First-principles data

With r2SCAN meta-GGA, we obtain for orthorhombic Ti₅C₂S [No. 63] a net spin moment of 0.00 μB/atom. With r2SCAN meta-GGA, we obtain for trigonal Sc₂TaC₂ [No. 164] a net spin moment of 0.00 μB/atom. With r2SCAN meta-GGA, we obtain for trigonal Sc₄AlN₅ [No. 156] a net spin moment of 0.00 μB/atom. With r2SCAN+rVV10, we obtain for trigonal Ca₂SBr₂ [No. 164] a net spin moment of 0.00 μB/atom.